First-principles data

CMo [Cmcm]
functional: DFT-r2SCAN
longest distance from Mo to its first shell of neighbours: 2.145 Å

HfMoGe [Pnma], -1% biaxial strain in the (010) plane
functional: DFT-r2SCAN
longest distance from Mo to its first shell of neighbours: 2.739 Å
strain normal to the (010) plane: 1.199 %

Mo$_3$S$_2$SeTe$_3$ [Cm], pressure: 4 GPa
functional: r²SCAN+D3(BJ)
longest distance from Mo to its first shell of neighbours: 2.708 Å
change in volume: -7.196 %

beta-Mo$_2$O$_8$Zr, uniaxial strain ∥ [100]: +1%
functional: DFT-r2SCAN
longest distance from Mo to its first shell of neighbours: 2.061 Å
mean transverse strain: -0.509 %

TaMo5 [Cmmm], +2% biaxial strain in the (001) plane
functional: DFT-r2SCAN
longest distance from Mo to its first shell of neighbours: 2.815 Å
strain normal to the (001) plane: -1.816 %

MoS$_4$Sn [Cm], (100) biaxial strain, ε = +1.5%
functional: rVV10
longest distance from Mo to its first shell of neighbours: 2.523 Å
strain normal to the (100) plane: -0.887 %

MoPt$_2$ [Immm]
functional: DFT-r2SCAN
longest distance from Mo to its first shell of neighbours: 2.795 Å

MoO$_8$V$_2$ [Cmm2], uniaxial strain ∥ [100]: +2%
functional: DFT-r2SCAN
longest distance from Mo to its first shell of neighbours: 1.898 Å
mean transverse strain: -0.834 %

BiMoN$_3$ [Cmcm], (001) biaxial strain, ε = -2%
functional: DFT-HSE06
longest distance from Mo to its first shell of neighbours: 1.928 Å
strain normal to the (001) plane: 0.985 %

Mo$_3$Nb$_2$Ti [Cmm2], (100) biaxial strain, ε = +2.4%
functional: DFT-r2SCAN
longest distance from Mo to its first shell of neighbours: 3.286 Å
strain normal to the (100) plane: -1.874 %

MoW$_4$ [Fmmm]
functional: DFT-r2SCAN
longest distance from Mo to its first shell of neighbours: 2.742 Å

ZrTiTa2Mo6 [Amm2]
functional: DFT-r2SCAN
longest distance from Mo to its first shell of neighbours: 3.285 Å

AuCd-type MoPt, uniaxial strain ∥ [001]: +1%
functional: DFT-r2SCAN
longest distance from Mo to its first shell of neighbours: 2.854 Å
mean transverse strain: -0.239 %

Mo$_2$S$_5$SeSn [Cm], (001) biaxial strain, ε = -1%
functional: r²SCAN+rVV10
longest distance from Mo to its first shell of neighbours: 2.791 Å
strain normal to the (001) plane: 0.684 %

Mo$_3$S$_4$SeTe [Cm], pressure: 6 GPa
functional: r²SCAN+D3(BJ)
longest distance from Mo to its first shell of neighbours: 2.681 Å
change in volume: -9.201 %

LaMoN$_3$ [Pmc2$_1$], uniaxial strain ∥ [010]: +0.8%
functional: DFT-r2SCAN
longest distance from Mo to its first shell of neighbours: 2.002 Å